Calculations on the recoil ejection of HfF5 from the surface of a-HfO2 with each replaced O exchanged for 2 F, 5.0 per nm², starting from the bare surface (outward normal recoil on the HfF5 moiety as a whole, bridging ligands shared with neighbours included, surface coordination 1 Hf-F/4 F-Hf, Hf 1.87 Å down from the highest atom, 1.19 nm² surface cell, 0 K) with r²SCAN+rVV10 on r²SCAN geometries (remark: not checked against measurements; a learned potential made the glass) yield a frozen-atom removal energy (to take neutral HfF5 far away with every atom frozen) of 13.48 eV.